DFT results

Q: What does r²SCAN+rVV10 give for Ca2Sn2Bi (space group P4/mbm)?
A: The states at Fermi level with spin-orbit coupling is 0.24 per eV per atom.

Task: estimate the r2SCAN result for Ir2Mg8Pt (space group Immm).
Answer: states at Fermi level with spin-orbit coupling 0.36 per eV per atom and cohesive energy with spin-orbit coupling 3.28 eV/atom

Q: What does r2SCAN give for Ag3CaSb2 (space group Immm)?
A: The states at Fermi level with spin-orbit coupling is 0.15 per eV per atom.

Q: What does r2SCAN give for GaIrRhTi (space group F-43m)?
A: The states at Fermi level with spin-orbit coupling is 0.46 per eV per atom.

Q: What does r2SCAN give for As4AuCu3Sr2 (space group P-4m2)?
A: The states at Fermi level with spin-orbit coupling is 0.37 per eV per atom.

Q: What does r2SCAN give for BiSc6Se5 (space group C2/m)?
A: The states at Fermi level with spin-orbit coupling is 0.54 per eV per atom.

Q: What does r2SCAN give for Ca3Au4Al2 (space group C2/m)?
A: The states at Fermi level with spin-orbit coupling is 0.49 per eV per atom.

Task: estimate the r2SCAN result for ordered Sc3PTe0.5Se1.5 (space group C2/m).
Answer: states at Fermi level with spin-orbit coupling 0.35 per eV per atom

Task: estimate the r2SCAN result for CaScPdPt (space group F-43m).
Answer: states at Fermi level with spin-orbit coupling 0.54 per eV per atom

Q: What does r²SCAN+rVV10 give for La8Sb5Sn (space group I-4)?
A: The states at Fermi level with spin-orbit coupling is 1.08 per eV per atom.

Q: What does r2SCAN give for BaSn2 (space group P63/mmc)?
A: The states at Fermi level with spin-orbit coupling is 0.09 per eV per atom.

Q: What does r2SCAN give for AsHfPd5 (space group P4/mmm)?
A: The states at Fermi level with spin-orbit coupling is 0.39 per eV per atom.

Q: What does r2SCAN give for Au2PdSn4 (space group R-3m)?
A: The states at Fermi level with spin-orbit coupling is 0.43 per eV per atom.

Task: estimate the r2SCAN result for Y2Ge2Bi (space group P4/mbm).
Answer: states at Fermi level with spin-orbit coupling 0.47 per eV per atom

Task: estimate the r2SCAN result for Ti3Ir2Pt (space group Cmmm).
Answer: states at Fermi level with spin-orbit coupling 0.81 per eV per atom and cohesive energy with spin-orbit coupling 6.24 eV/atom

Q: What does r2SCAN give for Co3Te4 (space group C2/m)?
A: The states at Fermi level with spin-orbit coupling is 0.34 per eV per atom.

Task: estimate the r2SCAN result for AuScZr (space group Pnma).
Answer: states at Fermi level with spin-orbit coupling 0.39 per eV per atom

Task: estimate the r2SCAN result for SnTi2 (space group Cmcm).
Answer: states at Fermi level with spin-orbit coupling 0.68 per eV per atom

Q: What does r2SCAN give for Ta4W3Mo4 (space group C2/m)?
A: The states at Fermi level with spin-orbit coupling is 0.43 per eV per atom.

Q: What does r²SCAN+rVV10 give for Bi16Te3 (space group R-3m)?
A: The states at Fermi level with spin-orbit coupling is 0.05 per eV per atom.

Task: estimate the r2SCAN result for As3C3Hf2Nb4 (space group C2/c).
Answer: states at Fermi level with spin-orbit coupling 0.25 per eV per atom

Q: What does r²SCAN+rVV10 give for NiSb4Y2 (space group P-4m2)?
A: The states at Fermi level with spin-orbit coupling is 0.41 per eV per atom.

Task: estimate the r2SCAN result for Ca2IrN2Pt (space group Pmmm).
Answer: states at Fermi level with spin-orbit coupling 0.28 per eV per atom and cohesive energy with spin-orbit coupling 5.01 eV/atom

Task: estimate the r2SCAN result for Rh2AuBi2 (space group P4/mbm).
Answer: states at Fermi level with spin-orbit coupling 0.61 per eV per atom

Task: estimate the r2SCAN result for Ba2Mn2N6Np (space group R-3m).
Answer: states at Fermi level with spin-orbit coupling 0.35 per eV per atom

Q: What does r2SCAN give for PdSnTi2 (space group I4/mmm)?
A: The states at Fermi level with spin-orbit coupling is 0.67 per eV per atom.

Task: estimate the r2SCAN result for Ca2CuPd3Sb4 (space group P-4m2).
Answer: states at Fermi level with spin-orbit coupling 0.34 per eV per atom

Task: estimate the r2SCAN result for Cu7Pt4 (space group P1).
Answer: states at Fermi level with spin-orbit coupling 0.42 per eV per atom and cohesive energy with spin-orbit coupling 4.47 eV/atom

Q: What does r2SCAN give for InPt8Y3 (space group R3m)?
A: The states at Fermi level with spin-orbit coupling is 0.64 per eV per atom.

Q: What does r2SCAN give for AsPtS (space group Pca21)?
A: The states at Fermi level with spin-orbit coupling is 0.44 per eV per atom.

Q: What does r2SCAN give for Li3La3PbSn2 (space group P-62m)?
A: The states at Fermi level with spin-orbit coupling is 0.06 per eV per atom.

Q: What does r2SCAN give for CaIrSi3 (space group I4mm)?
A: The states at Fermi level with spin-orbit coupling is 0.38 per eV per atom and the cohesive energy with spin-orbit coupling is 5.14 eV/atom.